Simulation summary

[PBE] L12 AgPd3 (remark: doubtful: it includes the strain energy of another functional's geometry): ΔH_mix from the Fm-3m end members Ag and Pd = -22.62 meV per atom
[MACE-MPA-0 (machine-learned potential)] L10 AgPd (P4/mmm): ΔH_mix from the Fm-3m end members Ag and Pd = -33.86 meV per atom